Simulation summary

Within DFT (r2SCAN), an O vacancy near the interface of HfO2 on Ga-terminated GaAs(001) (3.5 Å into the amorphous HfO2 from interface 2, the lower cation-terminated (001) face of GaAs against HfO2, at a site bonded to 2 Hf) (remark: one site in one model; shallow levels aren't counted; includes a wider rearrangement of the stack; the defect moves or rebonds away from this site; a lower structure may be missing) is found to have a charge state stable throughout the band gap of GaAs of 2 e.